At the PBEsol level, rhombohedral Ga3Sr [No. 166] shows a C13 of 30.88 GPa, a C33 of 56.65 GPa, a C44 of 33.32 GPa, an orientationally averaged unscreened plasma frequency of 4.996 eV, an ωp (basal plane) of 5.284 eV and an intraband plasma frequency ωp (E ∥ c) of 4.365 eV.
At the HSE06 level, cubic CsLiO4S [No. 216] shows a calculated band gap Eg of 7.08 eV.
At the HSE06 level, orthorhombic Ge2OSb2 [No. 36] shows a volumetric mass density of 5.131 g/cm^3, a ⟨dNN⟩ of 2.153 angstrom, a lattice constant a of 11.39 angstrom, a lattice parameter b of 6.898 angstrom, a c-axis lattice parameter of 6.668 angstrom and an average of the 3 shortest interatomic distances from the Sb site of 2.677 angstrom.
At the r2SCAN level, cubic Ag2O [No. 225] shows a lowest zone-centre optic mode frequency (negative when imaginary) of -125.6 1/cm.
At the PET-MAD-S 1.6+D3(BJ) (machine-learned potential) level, rhombohedral In4SSe3 [No. 160] (under 1.5 GPa) shows an atomic volume of 27.2 A^3/atom.
According to HISS, PbCdSn2Se4 [P2/m] (-0.8% biaxial strain in the (001) plane) has a strain energy of 0.892 meV/atom and a mean biaxial stress (tension positive) of -0.680 GPa.
According to PBEsol, tetragonal CaIn2La4N2Sr [No. 139] (+3.6% strain applied along the [110] axis) has an atomic volume of 26.4 A^3/atom.
At the r²SCAN+D3(BJ) level, orthorhombic O8Se3Te [No. 40] shows a lowest zone-centre optic mode frequency (negative when imaginary) of 33.42 1/cm.